First-principles data

Task: estimate the rev-vdW-DF2 result for Ti2W2SeSTe6 in Pm ((001)-plane biaxial strain: +1.5%).
Answer: density of states within about 0.4 eV of the Fermi energy 0.431 states/eV per atom, energy relative to the unstrained structure 3.996 meV atom⁻¹ and half-trace of the in-plane stress tensor (compression negative) 1.770 GPa

Q: What does PBEsol give for a sheet of Sb2Te3?
A: The EA is 4.3 eV.